First-principles data

According to r²SCAN on HSE06 geometries, the H(i)-Mg(Hf) associate in o-hafnium oxide (space group Pca2_1) (charge 0, spin 1/2, about C1 symmetry, nucleus: Hf with 7 O at 2.02 to 2.27 Å, 2.27 Å from the atom with the most spin) (remark: this charge is never the stable one; the electron may be partly the host's own; the isotropic part lacks core polarization) has an isotropic hyperfine coupling constant of ¹⁷⁷Hf of -14.8 MHz and a ¹⁷⁷Hf anisotropic hyperfine parameter b (A∥ = a + 2b) of -0.49 MHz.